Calculated properties

| Formula | Symmetry | Functional | Calculated band gap Eg [eV] |
|---|---|---|---|
| ordered AlP0.75As0.25 | R3m, no. 160 | BLYP | 1.70 |